| compound | space group | functional | result | experiment |
|---|---|---|---|---|
| CaOs2O6 | P-31m | DFT (r2SCAN) | density 7.40 g/cm³; energy above competing phases 2 meV/atom; cohesive energy 5.59 eV/atom | - |
| CsMnI₃ | P6₃/mmc | r2SCAN+U+rVV10 | density 4.77 g/cm³; energy above competing phases -18 meV/atom | - |
| NiRuF₆ | R3̄ | DFT (PBE) | density 4.39 g/cm³; energy above competing phases -31 meV/atom; cohesive energy 4.03 eV/atom | - |
| Sr₄MnO₅ | Cmcm | DFT (r2SCAN) | density 4.96 g/cm³; energy above competing phases 53 meV/atom; cohesive energy 5.20 eV/atom; states at Fermi level 0.06 per eV per atom | - |
| MoSi | P2₁3 | DFT (r2SCAN) | density 7.19 g/cm³; energy above competing phases 107 meV/atom; cohesive energy 5.47 eV/atom; states at Fermi level 0.61 per eV per atom | - |
| SrPdTe | P6₃/mmc | DFT (PBE) | density 6.57 g/cm³; energy above competing phases 16 meV/atom; cohesive energy 3.73 eV/atom; states at Fermi level 0.01 per eV per atom | - |
| Cu₂SiTe₃ | Cc | DFT (PBE) | density 5.57 g/cm³; energy above competing phases 17 meV/atom; cohesive energy 3.21 eV/atom | Cu2SiTe3 (cubic or tetragonal): density 5.47 g/cm³ (300 K) |
| PmPd₆Zn | Fm3̄m | DFT (r2SCAN) | density 10.83 g/cm³; energy above competing phases 72 meV/atom; states at Fermi level 0.62 per eV per atom | - |
| YTe | P6₃/mmc | DFT (r2SCAN) | density 6.05 g/cm³; cohesive energy 4.73 eV/atom; states at Fermi level 0.62 per eV per atom | - |
| Co₇Pt | P4/mmm | DFT (r2SCAN) | density 10.95 g/cm³; cohesive energy 4.88 eV/atom; states at Fermi level 0.626 per eV per atom | - |
| KBaYCl₆ | P3̄1c | DFT (PBE) | density 2.54 g/cm³; energy above competing phases 26 meV/atom; cohesive energy 4.09 eV/atom | - |
| K₅Ni₂O₆ | Immm | DFT (r2SCAN) | density 2.96 g/cm³; energy above competing phases 68 meV/atom; cohesive energy 3.62 eV/atom | - |